| crystal | space group | method | Voigt–Reuss–Hill shear modulus [GPa] | Hill-averaged Young's modulus [GPa] |
|---|---|---|---|---|
| Ge₅Si₉ | #44 | DFT-PBEsol | 56.18 | 136.9 |